Calculated properties

FeCo2Ni (space group P4/mmm)
functional: EAM (force field)
volume: 11.2 Å³/atom